Computed values

InMoO4 in P-3m1 by DFT-r2SCAN → average volume per atom 18.1 Å³ per atom
YPtNbO6 in Pna21 by DFT-HSE06 → theoretical band gap 2.81 eV
Cu2NiSiS4 in Fmm2, (010) surface by RPBE → RPBE ΔE_ads(*H) -0.08 eV
MgGa3Ru4(BO3)8 in R-3, neutral missing O atom, O-rich limit by DFT-r2SCAN → ΔEf 4.67 eV
AgGe23O47 in Pm by DFT-r2SCAN (remark: the magnetic order is undecided) → maximum on-site magnetic moment 0.50 μB, volume magnetization μ0M 0.02 T, energetic preference for ferromagnetism over the lowest-lying alternative ordering 0.0 meV per magnetic atom
RbBaScWO6 in F-43m by DFT-r2SCAN → K0 158 GPa
CoPd5Te4 in C2 by DFT-PBEsol → ΔEf -0.31 eV per atom
Sr7LaCu4V4O24 in P-43m by DFT-r2SCAN → mass per unit volume 5.81 g cm⁻³, cohesive energy of the solid 5.45 eV per atom, D(EF) 0.091 per eV per atom